| Compound | Space group | Case | Method | Remark | Result |
|---|---|---|---|---|---|
| Sn2Ge3Si3 | R3m | - | vdW-DF3-opt1 | doubtful: it includes the strain energy of another functional's geometry | formation enthalpy 0.1 eV/atom |
| tetragonal Nb₈Ag | I4/mmm, #139 | +1% (001) biaxial strain, out-of-plane dimension fixed | r²SCAN+SOC | - | calculated energy gap 0.0 eV |